First-principles data

MgCdNb2S7 (C2) was studied in PET-OMat-S (machine-learned potential) (remark: doubtful: the cell and its end members may not have kept one structure), where its energy of mixing from Mg2Nb2S7 and Cd2Nb2S7 in the C2/m structure equals 7.036 meV/atom.